First-principles data

| Compound | Case | Theory | Remark | on-site force constant of Li along the softest direction [eV/Å²] | on-site force constant of Li along the intermediate principal axis [eV/Å²] | Maximum principal value of the onsite force-constant tensor Φii of the lithium atom [eV/Å²] |
|---|---|---|---|---|---|---|
| zincblende SiC | Li_C defect, +3 charge state, Li relaxes to an interstitial-like position next to the vacated site | DFT-PBEsol | from a small supercell, whose images affect the defect strongly | 8.3 | 12.4 | 12.4 |